{"compound": "monoclinic CuAl", "space_group": "C2/m, No. 12", "system": "N at a vacancy of Cu near Cu on Al's site, replacing one 4i Al atom whose nearest neighbor is Cu at 2.50 Å, cell with β = 125°", "method": "PBEsol + defect scattering theory", "remark": "not checked against measurements", "residual resistivity in the dilute limit (averaged over directions) [μΩ cm per at.%]": 25.2}
{"compound": "orthorhombic Al6Re", "space_group": "Cmcm, No. 63", "system": "rearranged defect that replaces one Al with Cl", "method": "RPBE + defect scattering theory", "remark": "not checked against measurements; only the initial slope, as a whole at.% may add far less; less reliable, as a host atom has left its site", "residual resistivity in the dilute limit (averaged over directions) [μΩ cm per at.%]": 68.5}